Q: What does r2SCAN+D3(BJ) give for NbMo$_{3}$C$_{2}$N$_{2}$ (space group #156) (+1.2% (0001) biaxial strain)?
A: The DOS near E$_{F}$ (about ±0.2 eV) is 0.277 states/eV per atom, the elastic strain energy is 6.503 meV atom⁻¹ and the average in-plane stress (tensile positive) is 8.199 GPa.

Task: estimate the r2SCAN+rVV10 result for ordered Al$_{0.5}$Ga$_{0.5}$N (space group #156) (-1% (11$\bar{2}$0) biaxial strain).
Answer: atomic volume 10.7 Å³ per atom